Simulation summary

Within r2SCAN+rVV10, ZnIn2Te2S2 [#1] (300 K) is found to have a frequency at which the normalised accumulated lattice thermal conductivity reaches 50% of 32 cm⁻¹ and a frequency at which the normalised accumulated lattice thermal conductivity reaches 90% of 53 cm⁻¹.
Within r2SCAN meta-GGA, ordered Mg0.5Cd0.5S [#122] (300 K) is found to have a frequency at which the normalised accumulated lattice thermal conductivity reaches 50% of 33 cm⁻¹ and a frequency at which the normalised accumulated lattice thermal conductivity reaches 90% of 79 cm⁻¹.
Within r2SCAN+rVV10, Ga2GeTe [#122] (300 K) is found to have a frequency at which the normalised accumulated lattice thermal conductivity reaches 50% of 45 cm⁻¹ and a frequency at which the normalised accumulated lattice thermal conductivity reaches 90% of 92 cm⁻¹.
Zn2SnSiAs4 [#121] (300 K) was studied in r2SCAN meta-GGA, where its frequency at which the normalised accumulated lattice thermal conductivity reaches 50% equals 44 cm⁻¹ and its frequency at which the normalised accumulated lattice thermal conductivity reaches 90% equals 98 cm⁻¹.
Within r2SCAN+rVV10, Ba2H2Se [#164] (300 K) is found to have a frequency at which the normalised accumulated lattice thermal conductivity reaches 50% of 50 cm⁻¹ and a frequency at which the normalised accumulated lattice thermal conductivity reaches 90% of 88 cm⁻¹.
Within r2SCAN+rVV10, ordered MoTe1.5Se0.5 [#156] (600 K) is found to have a frequency at which the normalised accumulated lattice thermal conductivity reaches 50% of 57 cm⁻¹ and a frequency at which the normalised accumulated lattice thermal conductivity reaches 90% of 101 cm⁻¹.
Ba2CePtO6 [Fm-3m] (at 300 K) was studied in r2SCAN meta-GGA, where its frequency at which the normalised accumulated lattice thermal conductivity reaches 50% equals 81 cm⁻¹ and its frequency at which the normalised accumulated lattice thermal conductivity reaches 90% equals 258 cm⁻¹.
Within r2SCAN meta-GGA, Mg2SnO4 [#55] (600 K) is found to have a frequency at which the normalised accumulated lattice thermal conductivity reaches 50% of 100 cm⁻¹ and a frequency at which the normalised accumulated lattice thermal conductivity reaches 90% of 340 cm⁻¹.
K2PtC2 [#164] (300 K) was studied in r2SCAN meta-GGA, where its frequency at which the normalised accumulated lattice thermal conductivity reaches 50% equals 57 cm⁻¹ and its frequency at which the normalised accumulated lattice thermal conductivity reaches 90% equals 419 cm⁻¹.
CrBe2 Laves phase (600 K) was studied in r2SCAN meta-GGA, where its frequency at which the normalised accumulated lattice thermal conductivity reaches 50% equals 135 cm⁻¹ and its frequency at which the normalised accumulated lattice thermal conductivity reaches 90% equals 431 cm⁻¹.
Ca2AgRuO6 [#146] (600 K) was studied in r2SCAN meta-GGA, where its frequency at which the normalised accumulated lattice thermal conductivity reaches 50% equals 57 cm⁻¹ and its frequency at which the normalised accumulated lattice thermal conductivity reaches 90% equals 155 cm⁻¹.
Within r2SCAN meta-GGA, Ba2La4CuPtO10 [#65] (300 K) is found to have a frequency at which the normalised accumulated lattice thermal conductivity reaches 50% of 54 cm⁻¹ and a frequency at which the normalised accumulated lattice thermal conductivity reaches 90% of 299 cm⁻¹.
Within r2SCAN meta-GGA, K2Si4O9 wadeite (300 K) is found to have a frequency at which the normalised accumulated lattice thermal conductivity reaches 50% of 81 cm⁻¹ and a frequency at which the normalised accumulated lattice thermal conductivity reaches 90% of 383 cm⁻¹.
CaMnGe [#129] (300 K) was studied in r2SCAN meta-GGA, where its frequency at which the normalised accumulated lattice thermal conductivity reaches 50% equals 79 cm⁻¹ and its frequency at which the normalised accumulated lattice thermal conductivity reaches 90% equals 174 cm⁻¹.
AlTe [P63/mmc] (at 600 K) was studied in r2SCAN+rVV10, where its frequency at which the normalised accumulated lattice thermal conductivity reaches 50% equals 53 cm⁻¹ and its frequency at which the normalised accumulated lattice thermal conductivity reaches 90% equals 86 cm⁻¹.
Ti2S [Pnnm] (at 300 K) was studied in r2SCAN meta-GGA, where its frequency at which the normalised accumulated lattice thermal conductivity reaches 50% equals 105 cm⁻¹ and its frequency at which the normalised accumulated lattice thermal conductivity reaches 90% equals 195 cm⁻¹.
Within r2SCAN+rVV10, AgIn5S8 [#111] (600 K) is found to have a frequency at which the normalised accumulated lattice thermal conductivity reaches 50% of 31 cm⁻¹ and a frequency at which the normalised accumulated lattice thermal conductivity reaches 90% of 89 cm⁻¹.
SnRuSbO6 [#102] (600 K) was studied in r2SCAN meta-GGA, where its frequency at which the normalised accumulated lattice thermal conductivity reaches 50% equals 93 cm⁻¹ and its frequency at which the normalised accumulated lattice thermal conductivity reaches 90% equals 212 cm⁻¹.
Within r2SCAN meta-GGA, NbCoGe [#216] (300 K) is found to have a frequency at which the normalised accumulated lattice thermal conductivity reaches 50% of 136 cm⁻¹ and a frequency at which the normalised accumulated lattice thermal conductivity reaches 90% of 219 cm⁻¹.
PdGaCrO6 [P42nm] (at 300 K) was studied in r2SCAN meta-GGA, where its frequency at which the normalised accumulated lattice thermal conductivity reaches 50% equals 87 cm⁻¹ and its frequency at which the normalised accumulated lattice thermal conductivity reaches 90% equals 201 cm⁻¹.
Ti2Pd2GaBi [#122] (300 K) was studied in r2SCAN meta-GGA, where its frequency at which the normalised accumulated lattice thermal conductivity reaches 50% equals 40 cm⁻¹ and its frequency at which the normalised accumulated lattice thermal conductivity reaches 90% equals 75 cm⁻¹.
NiFe2(PO4)2 [#14] (600 K) was studied in r2SCAN+U, where its frequency at which the normalised accumulated lattice thermal conductivity reaches 50% equals 68 cm⁻¹ and its frequency at which the normalised accumulated lattice thermal conductivity reaches 90% equals 168 cm⁻¹.
MgGa2Te4 [#166] (600 K) was studied in r2SCAN+rVV10, where its frequency at which the normalised accumulated lattice thermal conductivity reaches 50% equals 41 cm⁻¹ and its frequency at which the normalised accumulated lattice thermal conductivity reaches 90% equals 79 cm⁻¹.
Within r2SCAN meta-GGA, Gd5Y3O12 [I212121] (at 600 K) is found to have a frequency at which the normalised accumulated lattice thermal conductivity reaches 50% of 47 cm⁻¹ and a frequency at which the normalised accumulated lattice thermal conductivity reaches 90% of 97 cm⁻¹.